| Formula | Symmetry | Case | Method | Remark | Result |
|---|---|---|---|---|---|
| Sc8Ta | I4/mmm, no. 139 | neutral Sc self-interstitial (Sc(i)), 27-atom cell, Ta-rich | rev-vdW-DF2 | doubtful: it includes the strain energy of another functional's geometry | E_f 2.03 eV |
| SrPdP(100) surface | I4_1md, no. 109 | 6.3 Å film | DFT-LDA | - | vacuum work function 3.06 eV |